DFT results

compound	space group	system	theory	remark	result
HfNbWC₃ (hafnium niobium tungsten carbide)	P3m1	(11-20) surface plane, d_slab = 6.3 Å	r²SCAN+D3(BJ)	-	DOS within ~0.2 eV of E_F 0.457 states/eV per atom
Zr₂SSe₂Te	Cm	isolated sheet, 2 layers thick	rev-vdW-DF2	-	DOS within ~0.2 eV of E_F 0.115 states/eV per atom
intermetallic TiAu₉ (010)	C2/m	d_slab = 6.0 Å	HSE06	-	DOS within ~0.2 eV of E_F 0.349 states/eV per atom
Zr5In3	-	(110) film, about 8 Å thick ({101} on the underlying tetragonal axes), with Al for the outermost In	HSE06	-	DOS within ~0.2 eV of E_F 0.952 states/eV per atom
HfZr2Cu	P4/mmm	-	r2SCAN	-	DOS within ~0.2 eV of E_F 0.758 states/eV per atom; average Fermi velocity 2.859 10⁵ m/s
YAlSi₂ (yttrium aluminum silicide)	P-3m1	(10-11) surface plane, d_slab = 16.9 Å	HSE06	-	DOS within ~0.2 eV of E_F 0.241 states/eV per atom
intermetallic Co₄PdNi (010)	Amm2	d_slab = 3.8 Å	HSE06	doubtful: the run may have ended in a false, metastable or unconverged electronic or spin state	DOS within ~0.2 eV of E_F 0.184 states/eV per atom; spin polarisation near the Fermi level 18.64 %; maximum spin magnetic moment on a single atom 2.312 μB
La₂Ir₂Pt₂P₃ (lanthanum iridium platinum phosphide)	I-4m2	(100) surface plane, d_slab = 6.1 Å	r2SCAN	-	DOS within ~0.2 eV of E_F 0.611 states/eV per atom
Sc3Ru2Ir	P-3m1	(10-10) surface, 3.9 Å film	HSEsol	-	DOS within ~0.2 eV of E_F 0.420 states/eV per atom
HfPtSe₃Te	C2/m	isolated sheet, 1 ML	MS-B86bl	-	DOS within ~0.2 eV of E_F 0.200 states/eV per atom
CaYO₄ (calcium yttrium oxide)	Cm	-	SOGGA	-	DOS within ~0.2 eV of E_F 0.860 states/eV per atom
Mg4Sc5Rh	P4/mmm	(101) surface, 9.6 Å film	r²SCAN+rVV10	doubtful	DOS within ~0.2 eV of E_F 1.228 states/eV per atom
BaAg2Al	-	(11-20) film, about 11 Å thick (on the ordered crystal's own axes)	BLYP	-	DOS within ~0.2 eV of E_F 0.738 states/eV per atom
SnTe₃ (tin telluride)	P4/nmm	(101) surface plane, d_slab = 8.3 Å	LDA	doubtful	DOS within ~0.2 eV of E_F 0.391 states/eV per atom
intermetallic Ag₃Sn	I4/mmm	-	HSE06	-	DOS within ~0.2 eV of E_F 0.247 states/eV per atom; average Fermi velocity 10.56 10⁵ m/s
MgSc5Ni4	P4/mmm	(101) surface, 12.4 Å film	BEEF-vdW	-	DOS within ~0.2 eV of E_F 0.843 states/eV per atom